DFT results

a-La$_2$Si$_2$O$_7$, reaction La-O + H2S → La-SH + H-O of one molecule with one La-O bond, for one 2.43 Å bond chosen as representative, with 6 O around the La under attack and 1 Si plus 2 La around the leaving O, at 116° and 136° to the bond by r2SCAN+rVV10 (remark: a learned potential made the glass; other bonds change too; rough, as the saddle's unstable mode wasn't resolved; the attacked bond doesn't fully break; a higher saddle may lie on the way) -> ZPE(TS) − ZPE(free gas) − ZPE(empty glass) 0.09 eV
a-InGaZnO$_4$, reaction Ga-O + H2O → Ga-OH + H-O of one molecule with one Ga-O bond, single typical site, bond length 1.84 Å, target Ga coordination: 4 O, leaving O coordination: 2 Ga and 1 Zn, angles to the bond at O: 115°, 122° by r2SCAN+rVV10 (remark: a learned potential made the glass; other bonds change too; the attacked bond doesn't fully break; a higher saddle may lie on the way) -> ZPE(TS) − ZPE(free gas) − ZPE(empty glass) 0.02 eV
clean InN(0001) surface with indium adatoms in a (2×2) arrangement, reaction GeH4(g) → GeH3* + H* (dissociative adsorption; GeH3 goes to the In rest atom and H to the In adatom) at an adatom and the nearest rest atom (bare In and bare In), lateral cell area of 1.30 nm² by r2SCAN+rVV10 -> ZPE(TS) − ZPE(separated reactants) -0.10 eV
amorphous SiO$_2$ with 4.1 F/nm², etch step (*O)2SiF2 + Cl(g) → (*O)SiClF2 + *O• (Cl• breaking the Si-O back bond, from the Si side), 1.45 nm² cell, Si site starting with 1.56 and 1.58 Å bonds to F and 1.60 and 1.61 Å bonds to O by r2SCAN+rVV10 (remark: one patch of a glass that a learned potential made; one site of one small amorphous model; the surface is metastable, as it has a lower form; without the halogen atom's spin-orbit coupling) -> ΔZPE of the transition state relative to the separated reactants -0.04 eV, zero-point correction to the adsorption energy before reaction 0.01 eV, difference in zero-point vibrational energy between the product and the separated reactants -0.02 eV
a-ZrO$_2$, reaction Zr-O + CH3OH → Zr-OCH3 + H-O of one molecule with one Zr-O bond, bond length 2.18 Å, site chosen for a low product, attacked atom Zr (6 O), leaving atom O (4 Zr, at 100°, 103° and 106° to the bond) by r2SCAN+rVV10 (remark: a learned potential made the glass; other bonds change too; the attacked bond doesn't fully break) -> ZPE(TS) − ZPE(free gas) − ZPE(empty glass) -0.01 eV, change in zero-point energy on reaction (from the free molecule and the empty glass) 0.09 eV
a-Si$_4$O$_5$N$_2$, reaction Si-N + HCl → Si-Cl + H-N of one molecule with one Si-N bond, cleavage of one typical 1.73 Å bond between the attacked Si (bonded to 2 O, 2 N) and N (bonded to 3 Si, at 107° and 129° to the cleaved bond) by r2SCAN+rVV10 (remark: a learned potential made the glass; the attacked bond doesn't fully break) -> ZPE(TS) − ZPE(free gas) − ZPE(empty glass) 0.04 eV, change in zero-point energy on reaction (from the free molecule and the empty glass) 0.17 eV
Cl-terminated Si(111) with one Cl per top-layer Si atom, etch step (*Si)2SiCl2 + Cl(g) → (*Si)SiCl3 + *Si• (Cl• breaking the Si-Si back bond; once the site has reacted with 1 Cl2), A = 1.15 nm² per surface cell by r2SCAN+rVV10 (remark: an adsorbed atom starts beneath the surface; includes the strain of a crowded layer; without the halogen atom's spin-orbit coupling) -> ΔZPE of the transition state relative to the separated reactants -0.01 eV
a-WO$_3$, reaction W-O + H2S → W-SH + H-O of one molecule with one W-O bond, at one 1.7 Å bond picked for a low product, with the attacked W bonded to 4 O, and the leaving O to 1 W by r2SCAN+rVV10 (remark: a learned potential made the glass; its cells are open ones, with large voids; the attacked bond doesn't fully break) -> ZPE(TS) − ZPE(free gas) − ZPE(empty glass) -0.01 eV, change in zero-point energy on reaction (from the free molecule and the empty glass) 0.09 eV
hydroxylated monoclinic HfO2(-111), with 2.3 terminal OH, 2.3 bridging OH and 2.3 H2O per nm², reaction O-H* + AlMe2(OiPr) → O-AlMe(OiPr)* + CH4 (first ligand exchange), 1.31 nm² cell by r2SCAN+rVV10 -> ZPE(TS) − ZPE(separated reactants) -0.03 eV, zero-point correction to ΔE$_{rxn}$, from the separated reactants to the separated products 0.02 eV
amorphous Zn2SiO4, reaction Si-O + NH3 → Si-NH2 + H-O of one molecule with one Si-O bond, at one 1.6 Å bond picked for a low transition state, with the attacked Si bonded to 4 O, and the leaving O to 1 Si and 1 Zn at an angle of 109° to the bond by r2SCAN+rVV10 (remark: a learned potential made the glass; other bonds change too; leaves out any barrier to the bond's final parting; includes a lasting rearrangement of the glass) -> ZPE(TS) − ZPE(free gas) − ZPE(empty glass) 0.08 eV